DFT results

Q: What does DFT-r2SCAN give for vacancy-mediated Mn diffusion in palladium silicide in No. 189 (on Pd's site, paired with a vacancy of Pd) (remark: not checked against measurements)?
A: The E_b(solute–vacancy), with E_b > 0 for attraction is 0.03 eV.

Q: What does optB88-vdW on rev-vdW-DF2 geometries give for an ordered monolayer of the phosphonic acid C6H6F9O3P (R-PO(OH)2 → RPO3H* + ½ H2, R = 1H,1H,2H,2H-perfluorohexyl) on unfunctionalized TiN(100) (3.74 molecules per nm², 2 per cell) (remark: this kind of calculation missed its lab check; such changes were mostly too negative; noisy by about 0.05 eV)?
A: The overlayer-induced change in work function ΔW is 2.20 eV.